DFT results

polar orthorhombic (Pca21) HfO2 with Be on 9.38% of the cation sites and compensating vacancies on 4.69% of the O sites, stress-free, one quasi-random Hf29Be3O61 cell, single domain, axis 1 the long one and 3 along the polarization as counted from fluorite by r²SCAN (remark: not checked against measurements; the polar phase is strongly distorted; a more distorted form of the stress-free polar phase is lower) → elastic constant C11 318 GPa, elastic constant C22 369 GPa, elastic constant C33 368 GPa, elastic constant C23 116 GPa, elastic constant C13 102 GPa, elastic constant C12 115 GPa
β-Si3N4, N vacancy neighboring a Si-on-N antisite defect, on the N site with 3 Si neighbours at a mean 1.74 Å and the N site with 3 Si neighbours at a mean 1.74 Å, net spin 0 μB at charge 0 and 1 μB at charge -1, in a metastable form at charge 0 by HSE06 + one-dimensional multiphonon theory (remark: one charge is never the lowest (negative U); from an extrapolated curve; other routes probably dominate; such values missed their lab check badly, and real capture can be far faster) → direct multiphonon capture cross-section at 300 K (hole capture at charge -1) 6.3e-24 cm², direct multiphonon capture cross-section at 150 K (hole capture at charge -1) 2.7e-24 cm², direct multiphonon capture cross-section at 450 K (hole capture at charge -1) 2.5e-23 cm², direct multiphonon capture coefficient at 300 K (hole capture at charge -1) 7.3e-17 cm³/s, activation energy of the capture cross-section near 300 K (hole capture at charge -1) 0.06 eV
a free-standing (111) film of 5 cation layers cut from polar orthorhombic (Pca21) ZrO2, polar axis c, with 1 HF taken up on each face per 46 Å² cell by PBEsol on r²SCAN+rVV10 geometries (remark: not checked against measurements; includes the effect of the field from its faces' net charge; it may have no barrier to the lower form; only metastable) → excess energy per surface area (mean of both faces, relative to the crystal and free HF at 0 K) 0.619 J/m², energy relative to the bulk monoclinic (P21/c) phase and free HF at 0 K 229.1 meV per cation, energy change from the bare film (per HF taken up, negative if favorable) -1.919 eV
the reaction TiI4* + Al* → TiI3* + AlI* on Al-terminated Al3Ti(110) by rev-vdW-DF2 → Ti-I distance in the transition state (breaking bond) 4.49 Å, I-Al distance in the transition state (forming bond) 3.20 Å, magnitude of the transition state's imaginary frequency (rigid slab) 34 cm-1, net Bader charge on the adsorbate in the transition state -1.24 e, zero-point correction to the forward barrier -0.01 eV
L12 Zr3Al by r²SCAN + Boltzmann transport with electron-phonon scattering (remark: this method missed its lab check on Hall coefficients for a constant mean free path; the functionals disagree on the Hall coefficient's sign) → ordinary weak-field Hall coefficient at 295 K (negative if electron-like) 1.27 ×10⁻¹⁰ m³/C, phonon-limited Hall mobility at 295 K 3.5 cm²/(V s)
zinc blende Ga0.75Sc0.25N doped with 50% Al on the cation sites, stress-free, one quasi-random Al24Sc12Ga12N48 cell by r²SCAN+rVV10 → mean Bader charge of Al 2.49 e, mean Bader charge of Sc 1.87 e, mean Bader charge of Ga 1.61 e, mean Bader charge of N -2.11 e
gas-phase dissociative ionization e⁻ + BCl3(py) → BCl2(py) + Cl⁺ + 2 e⁻, py: pyridine by PBE0-D3(BJ)//ωB97X-D3(BJ) (remark: not checked against measurements) → thermochemical threshold energy at 0 K 16.56 eV
α-quartz SiO2 (P3221), Nb on Si's site, charge 0, spin 1/2, about C2 symmetry, nucleus: Si with 4 O at 1.60 to 1.62 Å, 3.22 Å from the atom with the most spin, mean of 2 alike by HSE06 → net spin on the atom (in its Voronoi cell) 0.002 electrons, net s spin on the atom (in its PAW sphere) 0.002 electrons, net p spin on the atom (in its PAW sphere) 0.002 electrons
transition state of the gas-phase ligand exchange Ir(C2H4)2Cp + AlH3 → IrH(C2H4)2 + AlH2Cp, singlet path, step 1 of 2 by ωB97X-D3(BJ) → magnitude of the imaginary frequency 343 cm-1, Ir-Al distance (additional bond between the two reactants) 3.04 Å, Ir-Al Mayer bond order (additional bond between the two reactants) 0.15, total Hirshfeld charge on the first reactant's atoms 0.22 e
bare Cu(111), reaction [CH3O3S]* + Ru(tmm)(CO)3 → [CH3O3S]Ru(tmm)(CO)2* + CO (Ru(tmm)(CO)3 = tricarbonyl(trimethylenemethane)ruthenium) at a full inhibitor layer of methanesulfonic acid (bound by MeSO3H → CH3SO3* + ½ H2; 5.4 per nm²), 1.48 nm² cell by optB88-vdW//r²SCAN+rVV10 (remark: not checked against measurements; an unconfirmed saddle; the reference layer relaxed to a lower form) → transition-state energy (relative to the separated reactants) 1.27 eV, activation barrier (from the adsorbed state) 1.87 eV
gas-phase dissociative ionization e⁻ + ZrCpH2 → ZrH2⁺ + Cp + 2 e⁻ by r²SCAN-D4//ωB97X-D3(BJ) (remark: not checked against measurements) → thermochemical threshold energy at 0 K 11.61 eV
gas-phase reaction MoOCl4 + Si(OH)2(OSiH3)2 → Mo(OSi(OH)(OSiH3)2)(OH)Cl4, second reactant: a molecular model of a geminal silanol; surface modeled: silica by transition-state theory with Eckart tunneling on ωB97M-V//ωB97X-D3(BJ) (ωB97X-V for some structures) (remark: not checked against measurements) → log10 of the reaction probability per collision (100 °C, high-pressure limit) -20.5, log10 of the reaction probability per collision (200 °C, high-pressure limit) -17.8, log10 of the reaction probability per collision (300 °C, high-pressure limit) -15.9, log10 of the reaction probability per collision (400 °C, high-pressure limit) -14.6
ZrO2 (polar orthorhombic, Pca2_1) co-doped with La on 3.12% and Gd on 3.12% of cation sites, with charge-compensating vacancies on 1.56% of the O sublattice, stress-free, one quasi-random Zr30LaGdO63 cell, single domain, axis 1 the long one and 3 along the polarization as counted from fluorite by r²SCAN (remark: not checked against measurements) → piezoelectric constant e33 -1.55 C/m², piezoelectric constant e31 -1.74 C/m², piezoelectric constant e32 -1.99 C/m², piezoelectric constant e15 -0.28 C/m², piezoelectric constant e24 0.68 C/m²
amorphous Ga-Zn oxide (Ga:Zn = 1:2), Zn atom (bonded to 4 O at 1.94 to 2.00 Å), defect-free, quenched sample 1 by HSE06 on r²SCAN geometries (remark: such values missed their lab check; a learned potential made the glass) → quadrupole coupling C_Q of ⁶⁷Zn 16.6 MHz
amorphous InGaZnO4 of low density (4.75 g/cm³), O atom (bonded to 1 In, 1 Ga and 1 Zn; to 1 In and 2 Ga without the defect; 1.46 Å from the defect) at interstitial H (charge +1; as a hydroxyl; nearest metals Ga at 2.2 Å, Zn at 2.3 Å, Zn at 2.4 Å, In at 3.1 Å and Ga at 3.1 Å) by HSE06 on r²SCAN geometries (remark: such values missed their lab check; a learned potential made the glass; includes a lasting rearrangement of the glass; the sign means little, as η is near 1) → quadrupole coupling C_Q of ¹⁷O 2.72 MHz
clean C54-TiSi2(001), surface Ti atom (bonded to H and 7 Si, and to C and Al of the adsorbate; 0.1 Å above the adsorbate-free surface's top heavy atom) beside reacted AlMe2Cl (inserted into a surface bond), coverage 0.64 per nm² by RPBE ΔSCF on r²SCAN+rVV10 geometries (remark: its lab check passed, but had no case like this; the thin slab distorts; the surface is metastable, as it has a lower form; other products may be lower) → core-level Ti 2p3/2 binding-energy shift (relative to the substrate's own line) 0.54 eV
(10-10) surface of AlN with one NH2 group bonded to each outermost aluminum and one hydrogen atom to each outermost nitrogen, band of the rock of NH2 bonded to Al (2 modes per cell) at the reacting site before the step N-H* + SiMe3(NMe2) → N-SiMe3* + HNMe2, 0.9 nm² cell by PBEsol (remark: less sure, as it couples to atoms that were held) → harmonic wavenumber (intensity-weighted mean) 733 cm-1
a-GaZnO (Ga:Zn = 2:1), Zn atom (bonded to 3 O and 1 H; to 3 O without the defect; 1.69 Å from the defect) at interstitial H (charge -1; as H on metal; nearest metals Zn at 1.6 Å, Zn at 1.7 Å, Zn at 2.4 Å, Zn at 2.8 Å and Ga at 3.5 Å) by r²SCAN (remark: not checked against measurements; a learned potential made the glass; usually not the lowest form at this charge; includes a lasting rearrangement of the glass; without the cell's charged background, about 0.2 eV higher per unit of positive charge; with the core hole its sign may differ) → initial-state Zn 1s binding-energy shift (relative to its element's mean in the defect-free film) 0.22 eV, initial-state Zn 1s binding-energy shift (relative to the same atom without the defect) -0.35 eV
the aqueous cleavage of the Ge-Si bond of Ge(OSiH3)2(SiH3)-SiH3 (a cluster model of SiGe under its native oxide) by HF2⁻, 3 further explicit waters, etchant at 1 mol/L, associative path by ωB97M-V/SMD//B3LYP-D4 (remark: this method missed its lab check) → electronic energy of the reactant complex relative to the separated reactants -40.8 kJ/mol, electronic energy of the first intermediate relative to the separated reactants (adduct) -38.9 kJ/mol, electronic energy of the second intermediate relative to the separated reactants (with the bond broken and a new group on the center) 73.6 kJ/mol, electronic energy of the product complex relative to the separated reactants -97.6 kJ/mol
rutile GeO2, oxygen–germanium divacancy, charge -1, spin 1/2, about Cs symmetry, nucleus: O with 3 Ge at 1.87 to 1.92 Å, 2.65 Å from the atom with the most spin, mean of 2 alike by r²SCAN on HSE06 geometries → quadrupole coupling eQVzz/h of ¹⁷O 7.32 MHz, net spin on the atom (in its Voronoi cell) 0.023 electrons
CHC* → C2* + H* on Ru(0001) already carrying 11.8 × 10¹⁴ F adatoms/cm², 1.02 nm² cell by r²SCAN+rVV10//rev-vdW-DF2 (remark: not checked against measurements; the layer rearranges into a higher form than its reference, and a lower one may exist) → reaction energy (each species adsorbed separately) 1.44 eV
dissociation of adsorbed CH2NH2 to adsorbed CHNH2 and H on Sc/Si-terminated ScSi(010) (unit cell with c < a < b) by harmonic transition-state theory on rev-vdW-DF2 (remark: this method missed its lab check on barriers) → log10 of the forward rate constant in s⁻¹ (200 °C) -1.7, log10 of the forward rate constant in s⁻¹ (300 °C) 0.9, log10 of the forward rate constant in s⁻¹ (400 °C) 2.7, log10 of the backward rate constant in s⁻¹ (300 °C, per site at unit coverages) 5.9
gaseous SiFI2, name: fluorodiiodosilyl radical by r²SCAN-D4//ωB97X-D3(BJ) (remark: not checked against measurements) → vertical ionization energy 8.52 eV, vertical electron affinity 1.96 eV, adiabatic electron affinity 2.91 eV, anion vertical detachment energy 3.40 eV
aqueous Si–O hydrolysis (cluster: Si(OSiH3)(OH)F-OSiH3, model for: SiO2, reagent: H2O, assisting species: H3PO4), 3 further explicit waters, etchant at 1 mol/L, associative path by r²SCAN-D4/SMD//B3LYP-D4 (remark: this method missed its lab check; in ωB97M-V/SMD it lies below a neighboring minimum, so is no barrier from that side) → Gibbs energy of the third transition state relative to the separated reactants (H transfer, 25 °C) 41.5 kJ/mol, Gibbs energy of the fourth transition state relative to the separated reactants (Si-O breaks, 25 °C) 48.8 kJ/mol
one Mo adatom on the W(110) surface biaxially compressed by 3% by r²SCAN+rVV10 → distance to the nearest W atom (at the easiest hop's saddle) 2.39 Å, height above the clean surface's outermost atom (at the easiest hop's saddle) 1.92 Å, Bader charge (at the easiest hop's saddle) 0.01 e, magnitude of its Hirshfeld spin moment (at the easiest hop's saddle) 0.00 μB
TiN, Sb-for-Ti substitution by RPBE (remark: not checked against measurements) → isotropic principal value of the elastic dipole (positive if it expands the crystal) 15.7 eV
c-BN, interstitial Co atom, with the pure elements as reservoirs by r²SCAN with HSE06 band edges (remark: a lower state may be missing; not checked against measurements) → formation energy with Fermi level in mid gap 12.50 eV, most stable charge with Fermi level in mid gap 1 e
amorphous InGaZnO_x (In/Ga/Zn molar ratio 4/2/3), O atom (bonded to 2 In and 1 Ga at 1.82 to 2.13 Å), defect-free, quenched sample 1 by LAK on r²SCAN geometries (remark: such values missed their lab check; a learned potential made the glass) → quadrupole coupling C_Q of ¹⁷O 4.57 MHz
diamond cubic Si (Fd-3m), C on Si's site next to Pt on Si's site, charge -1, spin 1/2, about Cs symmetry, nucleus: C with 3 Si at 1.93 Å and 1 Pt at 2.19 Å, part of the defect, 2.19 Å from the atom with the most spin by r²SCAN on HSE06 geometries → net spin on the atom (in its Voronoi cell) 0.021 electrons
oxygen vacancy with 2 incorporated fluorine atoms near the interface of amorphous SiO2 on amorphous InGaZnO4, 0.7 Å into the amorphous InGaZnO4 from interface 2 by HISS (remark: one site in one model; shallow levels aren't counted) → stable charge across the gap of amorphous InGaZnO4 0.00 e
tetragonal SrTiO3 (I4/mcm), Al on Ti's site, charge 0, spin 1/2, about C1 symmetry, nucleus: O with 1 Al at 1.90 Å, 1 Ti at 1.96 Å and 4 Sr at 2.75 to 2.78 Å, 2.61 Å from the atom with the most spin by r²SCAN on HSE06 geometries (remark: this charge is never the stable one; some of the distortion may be the host's own; the sign means little, as η is near 1) → quadrupole coupling eQVzz/h of ¹⁷O 2.10 MHz
4H-SiC (P63mc, No. 186), interstitial Ni atom, 4H polytype, neutral, averaged over directions by r²SCAN + T-matrix and Boltzmann transport (remark: this method missed its lab check; rough, as it's largely extrapolated to long waves) → lattice thermal conductivity at 300 K (1e21 defects/cm³) 76.1 W/(m K)